FeRbCsCl₄ in #2; r2SCAN+U+rVV10; electrons per atom (filled shells, Cl 3p): 5.7; band centre from the valence band top (filled shells, Cl 3p): -2.57 eV
CrMgN₂ in #194; r2SCAN meta-GGA; electrons per atom (filled shells, Cr 3d): 4.4; band centre from the valence band top (filled shells, Cr 3d): -3.15 eV; electrons per atom (filled shells, N 2p): 4.4; band centre from the valence band top (filled shells, N 2p): -4.18 eV
CdSiN₂ in #122; r2SCAN meta-GGA; electrons per atom (filled shells, Cd 4d): 10; band centre from the valence band top (filled shells, Cd 4d): -7.39 eV; electrons per atom (filled shells, Si 3p): 1.2; band centre from the valence band top (filled shells, Si 3p): -4.76 eV; electrons per atom (filled shells, N 2p): 4.6; band centre from the valence band top (filled shells, N 2p): -2.89 eV
AlZn₁₆Sc₂ in #160; r2SCAN meta-GGA; electrons per atom (filled shells, Sc 3d): 2.4; band centre from the Fermi level (filled shells, Sc 3d): -1.70 eV; electrons per atom (filled shells, Zn 3d): 10; band centre from the Fermi level (filled shells, Zn 3d): -8.01 eV; electrons per atom (filled shells, Al 3p): 3.6; band centre from the Fermi level (filled shells, Al 3p): -3.92 eV
InSrAs in #156; r2SCAN+rVV10; electrons per atom (filled shells, In 5s): 1.5; band centre from the valence band top (filled shells, In 5s): -5.16 eV; electrons per atom (filled shells, In 5p): 2.0; electrons per atom (filled shells, As 4s): 1.6; band centre from the valence band top (filled shells, As 4s): -11.14 eV; electrons per atom (filled shells, As 4p): 4.1
Au₈La₃Ge₃ in #12; r2SCAN meta-GGA; electrons per atom (filled shells, Ge 4s): 1.6; band centre from the Fermi level (filled shells, Ge 4s): -8.65 eV; electrons per atom (filled shells, Ge 4p): 3.0; band centre from the Fermi level (filled shells, Ge 4p): -3.31 eV
C₁₁H₁₀Cl₂N₂ in #9; r2SCAN+rVV10; electrons per atom (filled shells, Cl 3p): 5.1; band centre from the valence band top (filled shells, Cl 3p): -3.34 eV
PuCsSiS₄ in #2; r2SCAN+rVV10; electrons per atom (filled shells, S 3p): 4.7; band centre from the valence band top (filled shells, S 3p): -2.88 eV
NH₄OsCl₆ in #2; r2SCAN+rVV10; electrons per atom (filled shells, Cl 3p): 5.3; band centre from the valence band top (filled shells, Cl 3p): -2.21 eV
RhSr in #62; r2SCAN meta-GGA; electrons per atom (filled shells, Rh 4d): 8.7; band centre from the Fermi level (filled shells, Rh 4d): -2.09 eV
ordered Mg₀.₅Zn₀.₅Cu in #123; r2SCAN meta-GGA; electrons per atom (filled shells, Cu 3d): 9.8; band centre from the Fermi level (filled shells, Cu 3d): -3.30 eV; electrons per atom (filled shells, Zn 3d): 10; band centre from the Fermi level (filled shells, Zn 3d): -7.65 eV
SrCdInBr5 in C2/c; r2SCAN+rVV10; electrons per atom (filled shells, Cd 4d): 10; band centre from the valence band top (filled shells, Cd 4d): -7.78 eV; electrons per atom (filled shells, In 5s): 2.0; band centre from the valence band top (filled shells, In 5s): -2.00 eV; electrons per atom (filled shells, In 5p): 0.8; electrons per atom (filled shells, Br 4p): 5.6
C₁₀H₇N₃O in #2; r2SCAN+rVV10; electrons per atom (filled shells, C 2p): 2.6; band centre from the valence band top (filled shells, C 2p): -5.46 eV; electrons per atom (filled shells, H 1s): 0.6; band centre from the valence band top (filled shells, H 1s): -6.80 eV; electrons per atom (filled shells, O 2p): 3.9; band centre from the valence band top (filled shells, O 2p): -6.20 eV
In₂Pt₉Co in #123; r2SCAN meta-GGA; electrons per atom (filled shells, In 5p): 2.1; band centre from the Fermi level (filled shells, In 5p): -4.78 eV
TaScCd₂O₆ in #14; r2SCAN meta-GGA; electrons per atom (filled shells, Cd 4d): 10; band centre from the valence band top (filled shells, Cd 4d): -6.34 eV; electrons per atom (filled shells, Sc 3d): 1.2; band centre from the valence band top (filled shells, Sc 3d): -2.63 eV; electrons per atom (filled shells, Ta 5d): 2.4; band centre from the valence band top (filled shells, Ta 5d): -3.52 eV
Cu₉Mg₂Nd in #194; r2SCAN meta-GGA; electrons per atom (filled shells, Nd 5d): 2.7; band centre from the Fermi level (filled shells, Nd 5d): -2.81 eV; electrons per atom (filled shells, Cu 3d): 9.8; band centre from the Fermi level (filled shells, Cu 3d): -3.17 eV